Computed values

| Compound | Functional | Remark | Hirshfeld atomic charge q(Ta) in the product [e] | Hirshfeld atomic charge q(Ge) in the product [e] |
|---|---|---|---|---|
| gas-phase insertion pathway from TaBr5 + GeH2 to Ta(GeH2Br)Br4 | ωB97X-D3(BJ) | the bond is only partly broken in the product | 0.37 | 0.18 |